Calculated properties

## clean (110) surface of molybdenum, surface Mo atom (bonded to 10 Mo, and to S of the adsorbate; level with the adsorbate-free surface's top heavy atom; one of 2 alike) beside reacted MeSH (split into CH3S (on Mo) and H (on Mo)), adsorbate coverage of 0.89 per nm²
r2SCAN on r2SCAN+rVV10 geometries results
remark: other products may be lower
Bader charge of Mo (ground state): 0.12 e
Bader charge of Mo (with the core hole, counting its charge): -0.32 e